Calculated properties

We ran GGA-PBE on ZrGe2SiO8 (Amm2) and found that its E_f is -2.14 eV/atom.